Calculations on Y5CoSe4 (I4/m) with r²SCAN yield a mean net atomic charge of Y from Bader analysis of 1.67 e, a mean net atomic charge of Co from Bader analysis of -2.40 e and a mean net atomic charge of Se from Bader analysis of -1.49 e.
Calculations on Rb2ScPaSe4 (P2/m) with r2SCAN+rVV10 yield a volume per atom of 28.9 A^3/atom.
With r2SCAN+rVV10, we obtain for CsRb2At3 (P-3m1) a m* of holes parallel to the (001) plane of 2.2 m₀ and a hole eff. mass (c direction) of 2.5 m₀.
Calculations on CsMgVCl6 (C2) with r2SCAN+U+rVV10 yield an opposite-spin valence band edge below the VBM of 1.01 eV and a spin splitting between the conduction band edges of 1.21 eV.